DFT results

transition-state theory on ωB97M-V//r²SCAN+rVV10 gives the reaction C5H13O2Si* + H2 → C5H14O2Si + H* at a full inhibitor layer of trimethoxy(propyl)silane (bound by Si(nPr)(OMe)3 + H* → SiC5H13O2* + CH4O; 2.5 per nm²) on amorphous HfO2 with 6.7 OH per 100 Å² of surface (lateral cell area 1.19 nm², under 10 Pa of gas) (remark: r2SCAN+rVV10 missed its lab check on layers' densities and losses; a higher saddle may lie on the way; one patch of a glass that a learned potential made; the reference surface relaxed to a lower form) an Arrhenius activation energy for reaction from the adsorbed state (250 °C) of 2.07 eV, a decadic logarithm of the rate coefficient in s⁻¹ for reaction out of the adsorbed state at 250 °C of -11.6, a log10(k_−1/s⁻¹) for the reverse step at 250 °C of 8.7 and a log10 of the reaction probability at 250 °C of -23.5. r²SCAN+rVV10 gives wurtzite Al0.67Sc0.33N with Ga on 16.7% of the cation sites ((0001) film at -1% biaxial strain, one quasi-random Al24Sc16Ga8N48 cell, single domain) (remark: not checked against measurements) a piezoelectric constant e33 of 1.97 C/m2, a piezoelectric constant e31 of -0.73 C/m2, a piezoelectric constant e15 of -0.32 C/m2 and a substrate-clamped piezoelectric coefficient (e31,f) of -1.82 C/m2. rev-vdW-DF2 gives the reaction Al(N(CH3)2)Br2* → Al(N(CH3)2)Br* + Br* on Al/Sc-terminated Al3Sc(111) (remark: this method puts whole depositions too far uphill) a reaction energy with each species adsorbed separately of -0.19 eV. r²SCAN+rVV10 gives polar orthorhombic (Pca21) HfO2 with Mg on 3.12% of the cation sites and compensating vacancies on 1.56% of the O sites ((001) film at -1% biaxial strain, one quasi-random Hf31MgO63 cell, uniform polarization reversal with oxygen crossing the cation planes, through Pbcm) a mean distance moved by the anions relative to the cations of 0.689 Å and a path-averaged dynamical charge of the anion of -1.99 e. r²SCAN+rVV10 predicts that a single Cu adatom at a B step (with a triangular microfacet), with Ag in every second site of its edge, of Cu(111) (remark: the adatom is metastable, as it's lower once it enters or rearranges the surface; the added element's arrangement is assumed) has a nearest-neighbor Cu distance at the step foot of 2.35 Å, a qB at the foot of the step of 0.02 e and an absolute Hirshfeld spin moment at the foot of the step of 0.00 μ_B. HSE06-D3//r²SCAN+rVV10 gives dimethylaluminum chloride on Si(100)(2×1) with one F on every dimer atom (molecularly adsorbed at 0.85 per nm²) (remark: not checked against measurements; at best metastable, as a reacted form is lower in r2SCAN+rVV10) an E(adsorbate/surface) − E(surface) − ½E([AlMe2Cl]2) of -0.22 eV. r2SCAN gives an O atom (bonded to 4 Zn; 3.61 Å from the defect) at interstitial H (charge -1; as H on metal; nearest metals Ga at 1.5 Å, Zn at 2.2 Å, Zn at 2.3 Å, Zn at 2.9 Å and Zn at 3.4 Å) in amorphous Ga-Zn oxide (Ga:Zn = 1:2) (remark: not checked against measurements; a learned potential made the glass; usually not the lowest form at this charge; without the cell's charged background, about 0.2 eV higher per unit of positive charge; with the core hole its sign may differ) an initial-state O 1s core-level binding energy shift relative to the O average in the defect-free film of 0.45 eV and an initial-state chemical shift of the O 1s XPS binding energy from the same atom's defect-free value of 0.46 eV. binary-encounter-Bethe (BEB) theory on Hartree-Fock orbitals with an ωB97M-V threshold gives gaseous MoO2F (name: fluorodioxomolybdenum) (remark: not checked against measurements; Hartree-Fock's electronic state may differ from DFT's) a k_ion (Maxwellian electrons, kBT = 2 eV) of 7e-17 m³/s, a k_ion (Maxwellian electrons, kBT = 3 eV) of 6.8e-16 m³/s, a k_ion (Maxwellian electrons, kBT = 5 eV) of 5.5e-15 m³/s and a k_ion (Maxwellian electrons, kBT = 10 eV) of 3.6e-14 m³/s. HSE06-D3(BJ)//r²SCAN+rVV10 predicts that the etch step PF3(g) → F (on 1 Ti) + PF2 (on 1 O and 1 Ti) (PF3 breaking its P-F bond) on pristine rutile TiO2(110) (surface unit cell of 1.15 nm²) (remark: not checked against measurements; sensitive to the slab's thickness) has a binding energy of the reactant on the surface before reaction (negative if bound) of -0.61 eV and an energy change from the separated reactants to the product of -1.70 eV. r²SCAN-D4//ωB97X-D3(BJ) gives the unimolecular decomposition of BH2(NCO)(g) to BH(NCO)(g) and H(g) (remark: not checked against measurements) a BDE(0 K) of 4.11 eV. transition-state theory on rev-vdW-DF2//r²SCAN+rVV10 gives the reaction Ta(NMe2)5 → C10H29N5Ta* + H* (by C-H scission, with the H going to the surface's N; Ta(NMe2)5 = pentakis(dimethylamido)tantalum) on bare TiN(100) (1.16 nm² cell, gas at 10 Pa) (remark: this method missed its lab check on sticking probabilities; crowded by its periodic images; the product can fall back, so it assumes a further step that takes 1 s; with estimated vibrations) a log10 of the net turnover frequency in s⁻¹ at 150 °C, neglecting competing reactions of -10.5, a log10 of the net turnover frequency in s⁻¹ at 250 °C, neglecting competing reactions of -12.0, a log10 of the net turnover frequency in s⁻¹ at 350 °C, neglecting competing reactions of -13.0 and a log10 of the net turnover frequency in s⁻¹ at 450 °C, neglecting competing reactions of -13.7. harmonic transition-state theory on RPBE//rev-vdW-DF2 predicts that the dissociation of adsorbed BH2I into adsorbed BH2 and I on Mo(321) (remark: no saddle was found on the path) has a 300 °C reverse rate constant per site at unit coverages, log10(k/s⁻¹) of 0.0 and a log10 of the reactive sticking probability at 300 °C of 0.0. HSE06 predicts that germanium replacing aluminum (Ge_Al) in alpha-Al2O3 (R-3c) (charge -2, spin 1/2, about C3 symmetry, nucleus: Al with 6 O at 1.78 to 2.00 Å, 4.04 Å from the atom with the most spin, mean of 3 alike) (remark: this charge is never the stable one; the isotropic part lacks core polarization) has a smallest-magnitude principal value of the ²⁷Al hyperfine tensor of 2.26 MHz, an aluminum-27 A-tensor principal value ranked second by magnitude of 2.70 MHz and a principal ²⁷Al hyperfine coupling of largest magnitude of 3.57 MHz. r²SCAN + SOC predicts that Mo2RuB2 (Pnnm) (r2SCAN cell and atomic positions, with b > a > c) has an areal ballistic conductance for transport normal to the (001) plane of 0.745 ×10¹⁵ S/m², an areal ballistic conductance for transport normal to the (100) plane of 0.417 ×10¹⁵ S/m², an areal ballistic conductance for transport normal to the (010) plane of 0.577 ×10¹⁵ S/m², an areal ballistic conductance for transport normal to the (110) plane of 0.498 ×10¹⁵ S/m², an areal ballistic conductance for transport normal to the (101) plane of 0.697 ×10¹⁵ S/m² and an areal ballistic conductance for transport normal to the (011) plane of 0.728 ×10¹⁵ S/m². r²SCAN+rVV10 predicts that an MIM capacitor of t-phase (P42/nmc) HfO2 (100) with its Si-terminated CoSi2(001) top and bottom electrodes shorted (8 cation planes thick, clamped to the polar phase's lattice, pseudocubic indices, fourfold axis in the plane along the polar phase's long axis, fluorite-type CoSi2 strained to fit the film, abrupt single-domain model) (remark: not checked against measurements; the electrode is strained by up to 5.6%; the film's middle turned polar) has an out-of-plane zero-field polarization of the structure at the film center, relative to cubic fluorite of 0.0 μC cm⁻², a D (mid-film) of 0.0 μC cm⁻² and an out-of-plane strain at the film center relative to bulk with the same in-plane lattice parameters of -0.3 %. B2GP-PLYP-D3(BJ)//ωB97X-D3(BJ) predicts that the gas-phase electron-impact dissociative ionization e + HfCl3Br → HfCl2Br⁺ + Cl + 2e (remark: not checked against measurements) has a minimum energy thermochemically required for the reaction at 0 K of 12.93 eV.